Relaxed structures from a DFT study of the etch step (*Si)2SiCl2 + Cl(g) → (*Si)SiCl3 + *Si• (Cl• breaking the Si-Si back bond; once the site has reacted with 1 Cl2) on Si0.5Ge0.5(100)-(2×1), with one Cl on each dimer atom

They can include metastable forms and reference structures, such as a clean host or a free molecule. Learned potentials proposed many of the starting structures, and made any amorphous part.

A slab (Cl10Ge28H16Si28), relaxed in r2SCAN+rVV10 with the first 32 atoms held:
82
Lattice="11.0667 0 0 0 11.0667 0 0 0 27.5" pbc="T T F"
H 3.596 0.844 6.008
H 9.13 0.837 6.005
H 4.705 1.918 6.013
H 10.255 1.961 6.027
H 0.814 3.578 6.035
H 6.37 3.603 6.013
H 1.926 4.693 6.019
H 7.489 4.716 6.039
H 9.122 6.337 6.039
H 3.593 6.367 6
H 4.722 7.495 6.027
H 10.248 7.492 6.04
H 0.82 9.111 6.042
H 6.348 9.117 6.04
H 1.931 10.231 6.012
H 7.464 10.232 6.009
Ge 2.767 0 6.954
Ge 8.3 0 6.954
Si 0 2.767 6.954
Ge 5.533 2.767 6.954
Ge 2.767 5.533 6.954
Si 8.3 5.533 6.954
Si 0 8.3 6.954
Si 5.533 8.3 6.954
Si 1.383 1.383 8.337
Ge 6.917 1.383 8.337
Si 4.15 4.15 8.337
Ge 9.683 4.15 8.337
Si 1.383 6.917 8.337
Si 6.917 6.917 8.337
Ge 4.15 9.683 8.337
Ge 9.683 9.683 8.337
Si 2.732 2.788 9.662
Si 0.029 5.537 9.687
Ge 5.535 5.537 9.72
Ge 2.758 8.28 9.729
Si 8.283 8.293 9.706
Si 5.542 11.043 9.704
Ge 11.06 0.041 9.762
Ge 8.322 2.751 9.775
Ge 4.113 1.358 11
Si 1.344 4.129 11.05
Si 6.944 4.178 11.066
Ge 9.702 6.915 11.064
Si 1.405 9.693 11.054
Ge 6.891 9.659 11.146
Si 9.688 1.398 11.208
Ge 4.173 6.945 11.21
Ge 5.566 2.74 12.35
Si 8.252 5.574 12.408
Si 2.726 11.046 12.394
Si 11.059 2.825 12.496
Ge 2.719 5.456 12.501
Ge 0.112 8.314 12.472
Ge 8.317 11.043 12.611
Si 5.528 8.34 12.66
Si 1.402 1.396 13.717
Ge 4.208 4.092 13.825
Ge 9.634 4.248 13.858
Si 6.936 6.866 13.921
Si 9.773 9.609 13.884
Si 4.091 9.84 13.901
Ge 6.842 1.419 13.967
Ge 1.428 6.861 14.01
Si 0.045 0.055 15.056
Ge 3.205 2.255 15.056
Ge 7.721 3.378 15.142
Si 5.963 5.05 15.094
Ge 8.849 7.765 15.12
Si 4.966 0.549 15.168
Si 10.575 6.001 15.182
Ge 3.085 8.182 15.383
Cl 5.254 8.058 16.057
Cl 9.881 1.188 16.218
Cl 1.304 10.274 16.451
Cl 2.483 2.754 17.032
Cl 5.287 5.095 17.03
Cl 5.364 0.209 17.144
Cl 10.856 5.38 17.104
Cl 8.447 8.354 17.164
Cl 7.965 3.222 17.298
Cl 2.446 7.61 17.39

A slab (Cl11Ge28H16Si28, net moment 1 μB), relaxed in r2SCAN+rVV10 with the first 32 atoms held:
83
Lattice="11.0667 0 0 0 11.0667 0 0 0 27.5" pbc="T T F"
H 3.596 0.844 6.008
H 9.13 0.837 6.005
H 4.705 1.918 6.013
H 10.255 1.961 6.027
H 0.814 3.578 6.035
H 6.37 3.603 6.013
H 1.926 4.693 6.019
H 7.489 4.716 6.039
H 9.122 6.337 6.039
H 3.593 6.367 6
H 4.722 7.495 6.027
H 10.248 7.492 6.04
H 0.82 9.111 6.042
H 6.348 9.117 6.04
H 1.931 10.231 6.012
H 7.464 10.232 6.009
Ge 2.767 0 6.954
Ge 8.3 0 6.954
Si 0 2.767 6.954
Ge 5.533 2.767 6.954
Ge 2.767 5.533 6.954
Si 8.3 5.533 6.954
Si 0 8.3 6.954
Si 5.533 8.3 6.954
Si 1.383 1.383 8.337
Ge 6.917 1.383 8.337
Si 4.15 4.15 8.337
Ge 9.683 4.15 8.337
Si 1.383 6.917 8.337
Si 6.917 6.917 8.337
Ge 4.15 9.683 8.337
Ge 9.683 9.683 8.337
Si 2.733 2.788 9.661
Si 0.029 5.537 9.685
Ge 5.534 5.537 9.721
Ge 2.758 8.282 9.73
Si 8.282 8.293 9.706
Si 5.543 11.042 9.706
Ge 11.06 0.041 9.763
Ge 8.323 2.749 9.775
Ge 4.111 1.357 11
Si 1.344 4.13 11.046
Si 6.945 4.179 11.065
Ge 9.701 6.913 11.059
Si 1.404 9.694 11.057
Si 9.688 1.396 11.21
Ge 4.174 6.948 11.21
Ge 6.894 9.66 11.15
Ge 5.574 2.731 12.347
Si 8.252 5.576 12.407
Si 2.721 11.051 12.399
Si 11.055 2.832 12.492
Ge 2.717 5.458 12.499
Ge 0.112 8.304 12.466
Ge 8.326 11.037 12.621
Si 5.528 8.343 12.663
Si 1.388 1.402 13.72
Ge 4.221 4.104 13.811
Ge 9.632 4.25 13.856
Si 6.939 6.87 13.92
Si 9.787 9.595 13.887
Si 4.084 9.842 13.903
Ge 6.847 1.417 13.974
Ge 1.425 6.856 14.011
Ge 3.216 2.254 15.029
Si 0.045 0.048 15.065
Ge 7.726 3.378 15.148
Si 5.973 5.054 15.098
Ge 8.853 7.76 15.128
Si 4.968 0.545 15.172
Si 10.577 5.993 15.191
Ge 3.07 8.189 15.384
Cl 5.235 8.063 16.06
Cl 9.815 1.138 16.186
Cl 1.346 10.353 16.465
Cl 2.58 2.942 17.004
Cl 5.315 5.117 17.037
Cl 10.862 5.348 17.1
Cl 5.342 0.223 17.153
Cl 8.439 8.35 17.167
Cl 7.98 3.223 17.296
Cl 2.403 7.63 17.378
Cl 0.975 1.914 18.923

A slab (Cl11Ge28H16Si28, net moment 1 μB), relaxed in r2SCAN+rVV10 with the first 32 atoms held:
83
Lattice="11.0667 0 0 0 11.0667 0 0 0 27.5" pbc="T T F"
H 3.596 0.844 6.008
H 9.13 0.837 6.005
H 4.705 1.918 6.013
H 10.255 1.961 6.027
H 0.814 3.578 6.035
H 6.37 3.603 6.013
H 1.926 4.693 6.019
H 7.489 4.716 6.039
H 9.122 6.337 6.039
H 3.593 6.367 6
H 4.722 7.495 6.027
H 10.248 7.492 6.04
H 0.82 9.111 6.042
H 6.348 9.117 6.04
H 1.931 10.231 6.012
H 7.464 10.232 6.009
Ge 2.767 0 6.954
Ge 8.3 0 6.954
Si 0 2.767 6.954
Ge 5.533 2.767 6.954
Ge 2.767 5.533 6.954
Si 8.3 5.533 6.954
Si 0 8.3 6.954
Si 5.533 8.3 6.954
Si 1.383 1.383 8.337
Ge 6.917 1.383 8.337
Si 4.15 4.15 8.337
Ge 9.683 4.15 8.337
Si 1.383 6.917 8.337
Si 6.917 6.917 8.337
Ge 4.15 9.683 8.337
Ge 9.683 9.683 8.337
Si 2.732 2.788 9.661
Si 0.028 5.539 9.688
Ge 5.536 5.536 9.721
Ge 2.759 8.28 9.73
Si 8.282 8.293 9.707
Si 5.544 11.042 9.706
Ge 11.06 0.041 9.763
Ge 8.322 2.75 9.776
Ge 4.115 1.359 10.998
Si 1.344 4.129 11.046
Si 6.944 4.177 11.067
Ge 9.7 6.916 11.065
Si 1.404 9.692 11.054
Si 9.688 1.396 11.21
Ge 4.174 6.945 11.21
Ge 6.894 9.66 11.152
Ge 5.568 2.738 12.352
Si 8.25 5.574 12.41
Si 2.726 11.047 12.391
Si 11.057 2.829 12.494
Ge 2.721 5.453 12.499
Ge 0.11 8.314 12.475
Ge 8.323 11.041 12.623
Si 5.527 8.341 12.665
Si 1.406 1.402 13.711
Ge 4.21 4.093 13.825
Ge 9.632 4.248 13.859
Si 6.937 6.867 13.923
Si 9.78 9.604 13.901
Si 4.087 9.842 13.9
Ge 6.84 1.417 13.972
Ge 1.423 6.852 14.003
Si 0.051 0.068 15.06
Ge 3.203 2.262 15.058
Ge 7.718 3.379 15.149
Si 5.962 5.053 15.097
Ge 8.845 7.764 15.135
Si 4.96 0.551 15.175
Si 10.572 5.998 15.191
Ge 3.076 8.174 15.386
Cl 5.234 8.062 16.068
Cl 9.89 1.202 16.212
Cl 1.375 10.354 16.447
Cl 2.476 2.766 17.025
Cl 5.284 5.101 17.031
Cl 5.35 0.211 17.149
Cl 10.853 5.367 17.105
Cl 8.431 8.346 17.17
Cl 7.963 3.219 17.299
Cl 2.393 7.629 17.373
Cl 0.142 10.398 19.103

A slab (Cl11Ge28H16Si28, net moment 1 μB), relaxed in r2SCAN+rVV10 with the first 32 atoms held:
83
Lattice="11.0667 0 0 0 11.0667 0 0 0 27.5" pbc="T T F"
H 3.596 0.844 6.008
H 9.13 0.837 6.005
H 4.705 1.918 6.013
H 10.255 1.961 6.027
H 0.814 3.578 6.035
H 6.37 3.603 6.013
H 1.926 4.693 6.019
H 7.489 4.716 6.039
H 9.122 6.337 6.039
H 3.593 6.367 6
H 4.722 7.495 6.027
H 10.248 7.492 6.04
H 0.82 9.111 6.042
H 6.348 9.117 6.04
H 1.931 10.231 6.012
H 7.464 10.232 6.009
Ge 2.767 0 6.954
Ge 8.3 0 6.954
Si 0 2.767 6.954
Ge 5.533 2.767 6.954
Ge 2.767 5.533 6.954
Si 8.3 5.533 6.954
Si 0 8.3 6.954
Si 5.533 8.3 6.954
Si 1.383 1.383 8.337
Ge 6.917 1.383 8.337
Si 4.15 4.15 8.337
Ge 9.683 4.15 8.337
Si 1.383 6.917 8.337
Si 6.917 6.917 8.337
Ge 4.15 9.683 8.337
Ge 9.683 9.683 8.337
Si 2.729 2.791 9.653
Si 0.032 5.548 9.697
Ge 5.541 5.537 9.709
Ge 2.749 8.278 9.74
Si 8.285 8.29 9.709
Si 5.556 11.038 9.702
Ge 11.065 0.031 9.758
Ge 8.331 2.731 9.774
Ge 4.118 1.361 10.974
Si 1.343 4.131 11.049
Si 6.948 4.17 11.042
Ge 9.699 6.936 11.098
Si 1.373 9.685 11.088
Si 9.694 1.365 11.212
Ge 4.193 6.956 11.201
Ge 6.907 9.656 11.157
Ge 5.544 2.766 12.317
Si 8.263 5.538 12.393
Si 2.761 11.029 12.36
Si 0.003 2.793 12.475
Ge 2.731 5.48 12.472
Ge 0.06 8.353 12.568
Ge 8.319 11.03 12.646
Si 5.554 8.333 12.671
Si 1.455 1.383 13.663
Ge 4.223 4.134 13.818
Ge 9.637 4.189 13.837
Ge 6.793 1.43 13.928
Si 6.981 6.843 13.898
Si 4.1 9.836 13.894
Ge 1.452 6.87 14.017
Si 9.386 9.908 14.541
Ge 3.215 2.294 15.02
Ge 7.715 3.333 15.133
Si 6.002 5.052 15.098
Si 0.137 0.226 15.168
Si 4.923 0.57 15.156
Si 10.664 5.884 15.155
Ge 8.917 7.583 15.19
Ge 3.105 8.185 15.4
Cl 5.261 8.067 16.062
Cl 8.08 10.594 16.072
Cl 10.5 1.792 16.272
Cl 1.342 10.308 16.516
Cl 2.623 2.822 17.025
Cl 5.344 5.116 17.035
Cl 11.001 5.21 17.047
Cl 5.119 0.244 17.165
Cl 7.874 3.016 17.27
Cl 8.364 7.523 17.292
Cl 2.439 7.614 17.395

A slab (Cl11Ge28H16Si28, net moment 1 μB), relaxed in r2SCAN+rVV10 with the first 32 atoms held:
83
Lattice="11.0667 0 0 0 11.0667 0 0 0 27.5" pbc="T T F"
H 3.596 0.844 6.008
H 9.13 0.837 6.005
H 4.705 1.918 6.013
H 10.255 1.961 6.027
H 0.814 3.578 6.035
H 6.37 3.603 6.013
H 1.926 4.693 6.019
H 7.489 4.716 6.039
H 9.122 6.337 6.039
H 3.593 6.367 6
H 4.722 7.495 6.027
H 10.248 7.492 6.04
H 0.82 9.111 6.042
H 6.348 9.117 6.04
H 1.931 10.231 6.012
H 7.464 10.232 6.009
Ge 2.767 0 6.954
Ge 8.3 0 6.954
Si 0 2.767 6.954
Ge 5.533 2.767 6.954
Ge 2.767 5.533 6.954
Si 8.3 5.533 6.954
Si 0 8.3 6.954
Si 5.533 8.3 6.954
Si 1.383 1.383 8.337
Ge 6.917 1.383 8.337
Si 4.15 4.15 8.337
Ge 9.683 4.15 8.337
Si 1.383 6.917 8.337
Si 6.917 6.917 8.337
Ge 4.15 9.683 8.337
Ge 9.683 9.683 8.337
Si 2.729 2.774 9.669
Si 0.05 5.502 9.692
Ge 5.544 5.531 9.712
Ge 2.748 8.301 9.735
Si 8.266 8.295 9.68
Si 5.501 11.065 9.721
Ge 0.002 0.058 9.766
Ge 8.354 2.742 9.774
Si 6.967 4.165 11.041
Ge 9.68 6.893 10.988
Ge 4.059 1.366 11.079
Si 1.35 4.067 11.089
Si 1.403 9.726 11.078
Ge 6.886 9.676 11.105
Si 9.741 1.43 11.239
Ge 4.155 6.928 11.181
Ge 5.582 2.773 12.347
Si 8.296 5.542 12.375
Ge 0.022 8.325 12.361
Ge 2.749 5.408 12.483
Si 2.667 11.053 12.54
Ge 8.33 11.063 12.541
Si 5.535 8.324 12.583
Si 0.051 2.789 12.654
Ge 1.297 6.806 13.797
Si 6.972 6.884 13.789
Si 9.765 9.663 13.785
Ge 6.873 1.405 13.902
Ge 4.3 4.158 13.871
Ge 9.653 4.268 13.934
Si 4.145 9.779 13.863
Si 1.431 1.392 14.067
Ge 8.777 7.876 14.99
Si 5.072 0.457 15.138
Ge 3.45 2.293 15.121
Ge 7.73 3.333 15.126
Si 6.098 5.146 15.092
Ge 2.664 8.325 15.068
Si 10.504 6.162 15.151
Cl 0.846 9.285 15.866
Si 0.419 1.101 16.208
Cl 9.608 0.302 16.408
Cl 0.165 3.099 16.578
Cl 3.52 7.613 16.891
Cl 8.162 8.385 17.003
Cl 3.496 3.095 17.141
Cl 5.939 5.618 17.068
Cl 10.95 6.09 17.15
Cl 5.529 10.984 17.055
Cl 7.919 2.973 17.25
Cl 1.568 0.511 17.789

A slab (Cl11Ge28H16Si28, net moment 1 μB), relaxed in r2SCAN+rVV10 with the first 32 atoms held:
83
Lattice="11.0667 0 0 0 11.0667 0 0 0 27.5" pbc="T T F"
H 3.596 0.844 6.008
H 9.13 0.837 6.005
H 4.705 1.918 6.013
H 10.255 1.961 6.027
H 0.814 3.578 6.035
H 6.37 3.603 6.013
H 1.926 4.693 6.019
H 7.489 4.716 6.039
H 9.122 6.337 6.039
H 3.593 6.367 6
H 4.722 7.495 6.027
H 10.248 7.492 6.04
H 0.82 9.111 6.042
H 6.348 9.117 6.04
H 1.931 10.231 6.012
H 7.464 10.232 6.009
Ge 2.767 0 6.954
Ge 8.3 0 6.954
Si 0 2.767 6.954
Ge 5.533 2.767 6.954
Ge 2.767 5.533 6.954
Si 8.3 5.533 6.954
Si 0 8.3 6.954
Si 5.533 8.3 6.954
Si 1.383 1.383 8.337
Ge 6.917 1.383 8.337
Si 4.15 4.15 8.337
Ge 9.683 4.15 8.337
Si 1.383 6.917 8.337
Si 6.917 6.917 8.337
Ge 4.15 9.683 8.337
Ge 9.683 9.683 8.337
Si 2.73 2.797 9.664
Ge 5.539 5.524 9.713
Si 0.028 5.556 9.709
Ge 2.734 8.286 9.737
Si 8.29 8.295 9.682
Si 5.558 11.043 9.703
Ge 11.054 0.044 9.764
Ge 8.334 2.722 9.774
Ge 4.123 1.366 10.985
Si 6.942 4.139 11.044
Si 1.35 4.14 11.067
Ge 9.679 6.957 11.081
Si 1.376 9.702 11.076
Ge 6.962 9.677 11.123
Si 9.687 1.373 11.238
Ge 4.162 6.933 11.182
Ge 5.549 2.75 12.365
Si 8.275 5.508 12.366
Si 2.765 11.03 12.363
Si 0.026 2.78 12.495
Ge 2.711 5.491 12.53
Si 5.616 8.294 12.538
Ge 11.059 8.431 12.539
Ge 8.314 11.042 12.7
Si 1.428 1.342 13.697
Si 4.231 9.758 13.736
Ge 9.654 4.19 13.841
Si 6.913 6.772 13.812
Ge 4.184 4.094 13.856
Ge 1.277 6.901 13.923
Ge 6.794 1.406 14.003
Si 9.665 9.63 14.138
Ge 3.191 2.225 15.024
Si 4.891 0.478 15.128
Ge 7.746 3.351 15.126
Si 5.974 5.028 15.094
Ge 8.715 7.614 15.106
Ge 2.779 8.432 15.062
Si 10.536 5.971 15.161
Cl 1.772 10.232 15.838
Si 9.968 10.657 16.26
Cl 10.786 1.464 16.396
Cl 7.982 10.952 16.657
Cl 3.571 7.635 16.879
Cl 2.703 2.8 17.052
Cl 5.496 5.17 17.072
Cl 11.062 5.493 17.076
Cl 7.907 7.622 17.121
Cl 4.961 11.043 17.114
Cl 8.158 3.215 17.245
Cl 10.576 9.507 17.831

A slab (Cl11Ge28H16Si28, net moment 1 μB), relaxed in r2SCAN+rVV10 with the first 32 atoms held:
83
Lattice="11.0667 0 0 0 11.0667 0 0 0 27.5" pbc="T T F"
H 3.596 0.844 6.008
H 9.13 0.837 6.005
H 4.705 1.918 6.013
H 10.255 1.961 6.027
H 0.814 3.578 6.035
H 6.37 3.603 6.013
H 1.926 4.693 6.019
H 7.489 4.716 6.039
H 9.122 6.337 6.039
H 3.593 6.367 6
H 4.722 7.495 6.027
H 10.248 7.492 6.04
H 0.82 9.111 6.042
H 6.348 9.117 6.04
H 1.931 10.231 6.012
H 7.464 10.232 6.009
Ge 2.767 0 6.954
Ge 8.3 0 6.954
Si 0 2.767 6.954
Ge 5.533 2.767 6.954
Ge 2.767 5.533 6.954
Si 8.3 5.533 6.954
Si 0 8.3 6.954
Si 5.533 8.3 6.954
Si 1.383 1.383 8.337
Ge 6.917 1.383 8.337
Si 4.15 4.15 8.337
Ge 9.683 4.15 8.337
Si 1.383 6.917 8.337
Si 6.917 6.917 8.337
Ge 4.15 9.683 8.337
Ge 9.683 9.683 8.337
Si 5.502 -0.001 9.722
Si 2.729 2.774 9.669
Si 0.05 5.502 9.691
Ge 5.544 5.532 9.712
Ge 2.748 8.301 9.735
Si 8.266 8.296 9.68
Ge 0.002 0.057 9.767
Ge 8.354 2.741 9.773
Si 6.966 4.164 11.04
Ge 9.679 6.892 10.988
Ge 4.059 1.365 11.079
Si 1.349 4.068 11.088
Si 1.403 9.725 11.079
Ge 6.887 9.676 11.106
Si 9.741 1.43 11.238
Ge 4.154 6.928 11.18
Ge 5.582 2.772 12.346
Si 8.295 5.541 12.374
Ge 0.023 8.322 12.362
Ge 2.748 5.407 12.481
Si 2.666 11.052 12.541
Ge 8.332 11.065 12.544
Si 5.532 8.326 12.582
Si 0.05 2.791 12.653
Ge 1.299 6.803 13.803
Si 6.97 6.885 13.784
Si 9.763 9.658 13.787
Ge 6.873 1.407 13.905
Ge 4.299 4.156 13.867
Ge 9.651 4.268 13.935
Si 4.144 9.779 13.865
Si 1.43 1.396 14.064
Ge 8.773 7.872 14.994
Si 5.072 0.459 15.139
Ge 3.449 2.293 15.121
Ge 7.727 3.339 15.128
Si 6.092 5.149 15.086
Ge 2.665 8.327 15.077
Si 10.503 6.161 15.152
Cl 0.829 9.294 15.84
Si 0.414 1.101 16.203
Cl 9.598 0.308 16.399
Cl 0.162 3.098 16.582
Cl 3.495 7.654 16.928
Cl 8.158 8.382 17.006
Cl 3.494 3.092 17.141
Cl 5.913 5.63 17.058
Cl 5.532 10.988 17.056
Cl 10.949 6.092 17.151
Cl 7.914 2.989 17.254
Cl 1.563 0.5 17.78

A slab (Cl11Ge28H16Si28, net moment 1 μB), relaxed in r2SCAN+rVV10 with the first 32 atoms held:
83
Lattice="11.0667 0 0 0 11.0667 0 0 0 27.5" pbc="T T F"
H 3.596 0.844 6.008
H 9.13 0.837 6.005
H 4.705 1.918 6.013
H 10.255 1.961 6.027
H 0.814 3.578 6.035
H 6.37 3.603 6.013
H 1.926 4.693 6.019
H 7.489 4.716 6.039
H 9.122 6.337 6.039
H 3.593 6.367 6
H 4.722 7.495 6.027
H 10.248 7.492 6.04
H 0.82 9.111 6.042
H 6.348 9.117 6.04
H 1.931 10.231 6.012
H 7.464 10.232 6.009
Ge 2.767 0 6.954
Ge 8.3 0 6.954
Si 0 2.767 6.954
Ge 5.533 2.767 6.954
Ge 2.767 5.533 6.954
Si 8.3 5.533 6.954
Si 0 8.3 6.954
Si 5.533 8.3 6.954
Si 1.383 1.383 8.337
Ge 6.917 1.383 8.337
Si 4.15 4.15 8.337
Ge 9.683 4.15 8.337
Si 1.383 6.917 8.337
Si 6.917 6.917 8.337
Ge 4.15 9.683 8.337
Ge 9.683 9.683 8.337
Si 2.733 2.789 9.657
Si 0.029 5.545 9.687
Ge 5.533 5.537 9.717
Ge 2.746 8.287 9.732
Si 8.283 8.294 9.706
Si 5.553 11.04 9.709
Ge 11.059 0.039 9.765
Ge 8.327 2.739 9.772
Ge 4.115 1.358 10.991
Si 1.345 4.134 11.04
Si 6.946 4.166 11.048
Ge 9.7 6.923 11.069
Si 1.387 9.69 11.072
Si 9.691 1.39 11.217
Ge 4.168 6.951 11.199
Ge 6.915 9.665 11.162
Ge 5.573 2.736 12.339
Si 8.256 5.554 12.386
Si 2.722 11.057 12.382
Si 11.058 2.834 12.481
Ge 2.72 5.458 12.491
Ge 0.081 8.324 12.511
Si 5.524 8.346 12.642
Ge 8.353 11.031 12.661
Si 1.405 1.419 13.697
Ge 4.222 4.104 13.806
Ge 9.627 4.236 13.854
Si 6.929 6.847 13.868
Si 4.078 9.838 13.88
Ge 6.837 1.41 13.964
Ge 1.404 6.84 14.001
Si 9.809 9.625 14.012
Ge 3.212 2.283 15.031
Si 0.138 0.096 15.134
Ge 7.716 3.364 15.139
Si 5.974 5.051 15.082
Ge 8.822 7.71 15.106
Si 4.95 0.55 15.154
Si 10.571 5.97 15.199
Ge 3.03 8.19 15.341
Cl 5.179 8.029 16.013
Cl 9.994 1.261 16.277
Cl 1.642 10.59 16.439
Cl 2.52 2.874 16.991
Cl 5.315 5.109 17.023
Cl 5.355 0.189 17.126
Cl 10.848 5.324 17.107
Cl 8.056 7.965 17.162
Cl 7.947 3.19 17.292
Cl 2.359 7.677 17.34
Cl 10.391 9.005 17.731
